Computed values

When the complex formed by Ga-site Ca and Ga-site Zn (Ca_Ga–Zn_Ga) in wurtzite gallium mononitride (space group No. 186) (charge -1, spin 1/2, about Cs symmetry, nucleus: Ga with 4 N at 1.92 to 1.94 Å, 1.92 Å from the atom with the most spin, mean of 2 alike) is calculated with HSE06 (remark: the isotropic part lacks core polarization), the gallium-69 hyperfine parameter along the principal axis of weakest coupling is -95.4 MHz, the intermediate-magnitude principal value of the ⁶⁹Ga hyperfine tensor is -97.7 MHz and the largest-magnitude principal value of the ⁶⁹Ga hyperfine tensor is -99.2 MHz.
When the Ru(acac)2(CO)2* → Ru(CH3C(O)CHC(CH2)O)(acac)(CO)2* + H* step on ruthenium (0001) bearing 15.7 adsorbed Zn atoms per nm² (1.59 nm² cell, acac: acetylacetonate) is calculated with optB88-vdW//rev-vdW-DF2 (remark: the same calculation in rev-vdW-DF2 missed its lab check on clean surfaces' barriers), the energy barrier for the surface reaction from the adsorbed initial state is 1.59 eV and the apparent activation barrier, referenced to the gas-phase reactant is 0.90 eV.
We ran LAK ΔSCF on r2SCAN geometries on an O atom (neighbours Ga at 1.88 Å (which has 4 O), Zn at 1.99 Å (4 O), Zn at 2.00 Å (4 O), Zn at 2.08 Å (5 O)) in amorphous GaZnO_x (Ga/Zn = 1/5) (defect-free quenched configuration #5) (remark: not checked against measurements; a learned potential made the glass) and found that its ΔE_B(O 1s) with respect to the pristine-film O average is 0.35 eV.
We ran rev-vdW-DF2 on r2SCAN+rVV10 geometries on the reaction Sn-O + NH3 → Sn-NH2 + H-O of one molecule with one Sn-O bond in SnO2 with an amorphous structure (for one 2.05 Å Sn–O bond chosen for its low-energy transition state, attacked Sn coordinated by 5 O, leaving O by 3 Sn, Sn–O–Sn angles 106° and 126° to that bond) (remark: the same calculation in r2SCAN+rVV10 missed its lab check on reaction energies; a learned potential made the glass; other bonds change too; the search is unsure in glasses with a metal; the attacked bond doesn't fully break) and found that its ΔE_r with respect to the isolated gas molecule and the empty glass host (exothermic if < 0) is 0.18 eV.
We ran r2SCAN with HSE06 band edges on Br on F's site in alpha-AlF3 (space group R-3c) and found that its zero-phonon line (ZPL) for electron capture at q = +1 is 7.18 eV, its Franck–Condon shift for electron capture at charge +1 is 1.63 eV, its average phonon energy for electron capture in charge state +1 is 63 meV, its lower limit of the Huang-Rhys parameter for electron capture at q = +1 is 25.8, its classical electron capture barrier ΔE_b (initial charge +1) is 4.73 eV and its emission linewidth at 300 K for electron capture by the +1 charge state is 0.82 eV.
When an O atom (bonded to 2 Ga and 1 Zn; 3.55 Å from the defect) at interstitial H (charge -1; as a hydroxyl; nearest metals Ga at 2.4 Å, Ga at 2.6 Å, Zn at 2.7 Å, Ga at 2.8 Å and Ga at 2.8 Å) in amorphous GaZnO_x (Ga/Zn = 1/1) is calculated with r²SCAN (remark: such values missed their lab check; a learned potential made the glass; metals trap two of the electrons), the ¹⁷O quadrupole coupling constant (C_Q) is 5.84 MHz and the electric-field-gradient (EFG) asymmetry η is 0.30.
We ran r2SCAN molecular dynamics on the recoil ejection of WH from the surface of initially adsorbate-free W(110) slab with H added at an areal density of 1.2 nm⁻² (10.74 eV outward recoil normal to the surface applied to all of WH including shared ligands, one trajectory, 10 W-W and 2 H-W bonds to the surface, W 1.10 Å below the highest atom, A = 0.85 nm², T = 0 K, fragment tracked as kicked atoms plus retained ligands, lost pieces excluded) and found that its vertical rise of the escaping fragment at 16.19 fs is 0.53 Å, its vertical rise of the escaping fragment at 33.79 fs is 1.06 Å, its vertical rise of the escaping fragment at 51.39 fs is 1.53 Å, its vertical rise of the escaping fragment at 73.39 fs is 2.04 Å, its vertical rise of the escaping fragment at 99.39 fs is 2.53 Å and its vertical rise of the escaping fragment at 131.92 fs is 3.01 Å.
We ran HSE06 on Ga on Zr's site next to Nb on Zr's site in monoclinic ZrO2 (space group P21/c) (in its lowest form at each charge) (remark: not checked against measurements) and found that its lowest eigenvalue of the elastic dipole tensor in charge state 0 (positive for lattice expansion) is -14.9 eV, its intermediate eigenvalue of the elastic dipole tensor in charge state 0 (positive for lattice expansion) is -9.5 eV and its largest principal value of the elastic dipole tensor in charge state 0 (positive for lattice expansion) is -3.7 eV.
When an N dangling bond (backed by two Si) near the interface of Si3N4 on the polar faces of Al0.25Ga0.75N (2.4 Å into the amorphous Si3N4 from interface 2, the N face, (000-1), of Al0.25Ga0.75N against Si3N4, total charge 0, reaction: N-H + H′2 → N-H′ + HH′) is calculated with HSE06 (remark: one path at one site in one model; an end point may not be fully relaxed; more than one step, with one saddle converged; not checked against measurements), the activation barrier in the forward direction is 1.13 eV.
When the etch step (*Si)(*SiH)2SiH + H2O2(g) → (*Si)(*SiH)SiH(OH) + *SiH(OH) (H2O2 breaking the Si-Si chain bond) on Si(110):H (1 H per top Si) (A_cell = 1.25 nm²) is calculated with r2SCAN+rVV10, the zero-point energy correction to the reaction energy relative to the separated reactants is 0.08 eV.
When interstitial Ni in alpha-Al2O3 (space group R-3c) (charge +3, spin 1/2, about Ci symmetry) is calculated with DD-PBE0 on HSE06 geometries, the spin population summed over all Al atoms is 0.00 electrons, the spin population summed over all Ni atoms is 0.84 electrons and the spin population summed over all O atoms is 0.16 electrons.
When the reaction Si-O + HF → Si-F + H-O of one molecule with one Si-O bond in Na2Si2O5 with an amorphous structure (single typical site: bond length 1.64 Å, Si under attack with 4 O neighbors, departing O with 2 Si neighbors and a bond angle of 130°) is calculated with r2SCAN on r2SCAN+rVV10 geometries (remark: barely checked against measurements; a learned potential made the glass; other bonds change too; probably about 0.2 eV too low, to judge by coupled cluster on molecules; the search is unsure in glasses with a metal; the highest of 2 saddles; includes the molecule's move from another atom, where it may react more easily), the activation energy E_a from the lowest-energy pre-reaction state at the bond is 1.84 eV.
When gaseous Mo(NtBu)2(NMe2)2 (name: bis(tert-butylimido)bis(dimethylamido)molybdenum) is calculated with binary-encounter-Bethe (BEB) theory on G0W0 levels//ωB97X-D3(BJ) (remark: not checked against measurements), the total electron-impact ionization cross section at the peak is 52.5 Å² and the incident electron energy at maximum ionization cross section is 72 eV.
When an O atom (bonded to 2 In and 1 Ga; 3.95 Å from the defect) at an O vacancy with one H 4.1 Å away (charge -1; as H on metal; the missing O was bonded to 3 In and 1 Ga; the metals nearest to the vacant site are In at 1.6 Å, In at 1.7 Å, In at 2.5 Å, In at 3.3 Å and In at 3.4 Å) in a-In–Ga–Zn–O with cation ratio In:Ga:Zn = 4:1:1 is calculated with LAK on r2SCAN geometries (remark: such values missed their lab check; a learned potential made the glass; it may ionize in a larger cell; metals trap two of the electrons, and in HSE06 such forms are almost never as stable as charge +1), the ¹⁷O quadrupole coupling constant (C_Q) is 3.98 MHz.
When the reaction of adsorbed ZrCl4 with adsorbed SiI3 to adsorbed ZrCl3 and adsorbed SiClI3 on Si-terminated ZrSi2(021) (axes c < a < b) is calculated with harmonic transition-state theory on r2SCAN+rVV10//rev-vdW-DF2 (remark: the same calculation in rev-vdW-DF2 missed its lab check on barriers; close to its periodic image, so may depend on the cell's size; only an estimate, as no saddle converged; further bonds break past the saddle), the log10 of the forward rate constant in site⁻¹ s⁻¹ at 200 °C and unit coverages is 0.2, the log10 of the forward rate constant in site⁻¹ s⁻¹ at 300 °C and unit coverages is 2.5, the log10 of the forward rate constant in site⁻¹ s⁻¹ at 400 °C and unit coverages is 4.0 and the log10(k_rev/s⁻¹) at 300 °C, per site at unit coverages is 10.7.
We ran r2SCAN on r2SCAN+rVV10 geometries on a C atom (in C2H5; bonded to 3 H and C) of reacted AlEt3 (split into C4H10Al (on Ga and O) and C2H5 (on Ga)) on bare β-Ga2O3(010) (coverage 0.73 per nm²) (remark: the surface is metastable, as it has a lower form; other products may be lower) and found that its C Bader charge (ground state) is 0.00 e, its C Bader charge (core-hole state, incl. hole charge) is -1.06 e and its increase in the adsorbate's Bader electron population with the core hole (an overestimate of the charge transfer) is 0.23.